{"formula": "the reaction CHCCHCCH* → CHCCHCC* + H* on Ru(0001)", "xc": "harmonic transition-state theory on optB88-vdW//rev-vdW-DF2", "remark": "the same calculation in rev-vdW-DF2 missed its lab check on barriers", "log10 k_fwd (s⁻¹) at 200 °C": 5.1, "log10 k_fwd (s⁻¹) at 300 °C": 6.5, "log10 k_fwd (s⁻¹) at 400 °C": 7.5, "log10 of the reverse rate coefficient in s⁻¹ per surface site at 300 °C, for unit coverages of the reacting species": 6.5}